According to optB86b-vdW on r²SCAN geometries, a substitutional Ca impurity (Ca(Ir)) in Ir (iridium) (space group No. 225) (remark: not checked against measurements) has a solution energy (against bulk Ca) of 0.41 eV. At the ωB97M-V/SMD//B3LYP-D4 level, Si-F bond breaking on halogen-etched silicon with H2O as the attacking species (Si(SiH₃)₃-F cluster, aq.) (1 further explicit water, in pure water, direct path with no adduct) (remark: this method missed its lab check; the change with temperature is unreliable) shows a Gibbs energy barrier at 80 °C (largest rise from the reactants or any minimum reached first) of 107.4 kJ/mol, a log10 of the Eyring rate per bond in s⁻¹ (80 °C, in pure water) of -3.0, a Gibbs energy barrier at 160 °C (largest rise from the reactants or any minimum reached first) of 119.7 kJ/mol and a log10 of the Eyring rate per bond in s⁻¹ (160 °C, in pure water) of -1.5.